Calculated properties

HSE06 on r²SCAN+rVV10 geometries run on (001)-oriented SrTiO₃/CaZrO₃ perovskite superlattice, 1 and 1 cation planes in turn, stress-free (remark: not checked against measurements) finished: energy relative to 0.5 perovskite SrTiO3 + 0.5 perovskite CaZrO3 = 133.0 meV per formula unit